Q: What does one-shot HSE06 on r2SCAN+rVV10 orbitals and geometries give for a free-standing (011) film of 8 cation layers cut from polar orthorhombic (Pca21) Hf0.5Zr0.5O2 (polar axis c, Hf and Zr in alternate planes, with 1 HF taken up on each face per 37 Å² cell) (remark: not checked against measurements; it may have no barrier to the lower form; sensitive to the arrangement of H; only metastable; the k-mesh can miss a band edge)?
A: The ionisation energy (polarization's positive face) is 7.19 eV, the ionisation energy (polarization's negative face) is 9.13 eV, the electron affinity (polarization's positive face) is 2.62 eV, the electron affinity (polarization's negative face) is 4.55 eV and the calculated band gap (counting any surface states) is 4.58 eV.

Task: estimate the one-shot HSE06 on r2SCAN+rVV10 orbitals and geometries result for a freestanding ZrO$_2$ membrane with (-111) faces and 2 cation layers, derived from the monoclinic P21/c polymorph (surface loading of 4 H$_2$O for every 44 Å² of each face) (remark: this method missed its lab check; some molecules are loosely bound and turn easily; sensitive to the arrangement of H; the k-mesh can miss a band edge).
Answer: ionisation energy (from the bulk band edge, mean of both faces) 6.26 eV

Q: What does r2SCAN+rVV10 give for a substrate-free HfO$_2$ film with a thickness of 5 cation layers, cut parallel to the (111) plane of the polar Pca21 crystal (c as the polar axis, uptake of 3 H$_2$O per surface in a 45 Å² cell) (remark: the same calculation in HSE06 missed its lab check; sensitive to the arrangement of H; the k-mesh can miss a band edge)?
A: The ionisation energy (from the bulk band edge, polarization's positive face) is 5.52 eV and the ionisation energy (from the bulk band edge, polarization's negative face) is 7.61 eV.